{"formula": "Al2V3C", "sg": "#213", "xc": "PET-MAD-S 1.6 (machine-learned potential)", "ΔEf [eV atom⁻¹]": -0.47}